r2SCAN ΔSCF on r2SCAN+rVV10 geometries gives a surface Ni atom (bonded to 4 Si, and to 2 C of the adsorbate; 0.2 Å above the adsorbate-free surface's top heavy atom) beside intact adsorbed benzene on clean (010) face of orthorhombic NiSi (Pnma, shortest axis b) (coverage = 0.89/nm2) (remark: its lab check passed, but had no case like this; the thin slab distorts; the surface is metastable, as it has a lower form) a Ni 2p3/2 CLS relative to the substrate component of -0.57 eV, a Ni 2p3/2 BE shift from the substrate line (initial-state part only) of -0.61 eV and a core-hole screening contribution to the Ni 2p3/2 BE shift relative to the substrate signal of 0.04 eV.